{"compound": "Si(100)-(2×1):Cl with one Cl per dimer atom versus amorphous HfO₂ with 6.7 OH nm⁻²", "system": "initial uptake of MoO2Cl2 after the inhibitor butanethiol (100 Pa; a full layer wherever it stays), partial pressure of the precursor: 10 Pa", "method": "transition-state theory on optB88-vdW//r2SCAN+rVV10 (no better than guessing on published processes)", "remark": "r2SCAN+rVV10 missed its lab check on sticking probabilities; first steps on ideal surfaces, not a film's selectivity; one patch of a glass that a learned potential made; the limits are for a further step that takes 1 s or no time; this approach missed its lab check on selectivity", "lower-bound log10 uptake selectivity (rate on Cl-terminated Si over rate on HfO₂) at 250 °C": -13.8, "upper limit of log10 selectivity (ratio of uptake rates) for Cl-terminated Si over HfO₂ at 250 °C": -3.8}